[r2SCAN] InZnBaP2 (#166): formation enthalpy = -0.78 eV/atom
[r2SCAN] Rh2H (#115): formation enthalpy = 0.09 eV/atom